Simulation summary

Calculations on HfNi$_{3}$ (Pmmn) (constrained to the NbNi$_{3}$ lattice) with DFT-PBEsol yield an electronic DOS in a window of about ±0.2 eV centered on the Fermi energy of 0.471 states/eV per atom, an isotropic shear modulus μ (Hill approximation) of 89.32 GPa, an aggregate Young's modulus Y (VRH) of 239.3 GPa, a VRH Poisson's ratio of 0.340, a longitudinal sound velocity v$_{l}$ (polycrystalline) of 5.453 km/s and a transverse wave speed c$_{T}$ in a polycrystalline solid of 2.687 km/s.